DFT results

| crystal | symmetry | theory | remark | highest zone-center phonon [cm⁻¹] |
|---|---|---|---|---|
| In5Ga3Bi8 | #12 | SevenNet-l3i5 (machine-learned potential) | without LO-TO splitting | 128 |